DFT results

* La₃MnAl₃Si₂ (P-62m): r²SCAN (remark: metallic, and in good metals electrons carry most of the heat) Pugh ratio (K/G) 1.49, longitudinal acoustic velocity 5.21 km/s, transverse sound velocity 3.10 km/s, average sound velocity 3.43 km/s, Debye characteristic temperature 362 K, glass limit of κ_lat 0.80 W/(m·K)